Simulation summary

With HISS, we obtain for monoclinic Cs2WO2F4 (space group C2/m, no. 12) a theoretical Eg of 5.1 eV.

With PBEsol+DMFT, we obtain for substitutional vanadium on the Ir site in hexagonal CaIrO3 (space group P6322, no. 182) (1 out of 6) a largest long-lived d-shell local moment in the paramagnetic state of 0.083 Bohr magnetons and a largest instantaneous d-shell moment m_inst of 1.525 Bohr magnetons.

Calculations on substitutional Co on the Mn site (Co_Mn) in L12 MnPt3 (space group Pm-3m, no. 221) (with 25% cobalt) with DFT (PBEsol) yield a lattice parameter a of 3.865 Å, an average distance from the dopant site to its 12 nearest neighbors of 2.721 Å and an atomic volume change ΔΩ/Ω0 of -0.626 %.

Calculations on the neutral In vacancy (V_In) (10-fold site) in trigonal Zr2In9 (space group P-3, no. 147) (cell size N_atoms = 33) with HSE06 hybrid DFT yield an electronic DOS in a window of about ±0.4 eV centered on the Fermi energy of 0.342 states/eV per atom.

Calculations on trigonal CuGaGe3 (space group P3121, no. 152) with PET-OMat-S (machine-learned potential) yield a bulk modulus of 59 GPa.

With CHGNet 0.3.0 (machine-learned potential), we obtain for an orthorhombic V2Cr2GaSe8(110) slab (space group Imm2, no. 44) (t_film = 15.1 Å) a surface energy per unit area of 0.1 J/m².

Calculations on neutral Cl on the Au site (Cl_Au) in orthorhombic Fr4AuCl3 (space group Cmmm, no. 65) (32-atom supercell, elemental reference states) with r2SCAN meta-GGA yield a ΔEf of -3.8 eV.

With HISS, we obtain for orthorhombic Mo2C (space group Pnnm, no. 58) a theoretical Eg of 0.0 eV. Experiment gives Mo2C (phase not stated) a band gap of 0 eV (a metal, no gap).

Calculations on a monoclinic YHOSe(010) slab (space group P21/m, no. 11) (t_film = 5.9 Å) with r2SCAN+D3(BJ) yield an electron affinity χ of 2.2 eV.

Calculations on a neutral Ni-on-Fe antisite (next to 6 Ni and 6 Pt) in Fe3Pt4Ni5 (space group P-4m2) (48-atom cell) with r2SCAN meta-GGA yield an average outward displacement of the defect's nearest neighbors of -0.001 Å and a largest atomic shift in the host crystal of 0.025 Å.

With r2SCAN meta-GGA, we obtain for a tetragonal Fe2PtPd(110) slab (space group P4/mmm, no. 123) (t_film = 3.8 Å) (remark: doubtful: it includes the strain energy of another functional's geometry) a surface energy per unit area of 2.1 J/m².

Calculations on the (010) surface of Ba2Si (space group Pnma) (13.2 Å film) with WC (remark: doubtful: it includes the strain energy of another functional's geometry) yield a surface energy per unit area of 0.7 J/m².

With mBEEF, we obtain for a neutral Ta vacancy in TaMo4Si3 (space group C2/c) (32-atom cell) an electronic DOS in a window of about ±0.4 eV centered on the Fermi energy of 0.593 states/eV per atom.

With DFT-LDA, we obtain for a monoclinic ScInAlN3(010) slab (space group C2/c, no. 15) (t_film = 9.3 Å) (remark: doubtful: it includes the strain energy of another functional's geometry) a surface energy per unit area of 2.4 J/m².

Calculations on monoclinic PtAg2Cu3 (space group Cm, no. 8) with r2SCAN+SOC yield an electronic DOS in a window of about ±0.4 eV centered on the Fermi energy of 0.312 states/eV per atom.

Calculations on neutral Zn on the S site (Zn_S) in tetragonal Be2Zn3SSe4 (space group I-4m2, no. 119) (cell size N_atoms = 50) with DD-r2SCANH yield a theoretical occupied-unoccupied gap of 1.696 eV, a total magnetic moment per cell of 2 Bohr magnetons and a largest local magnetic moment (spin contribution) of 0.221 Bohr magnetons.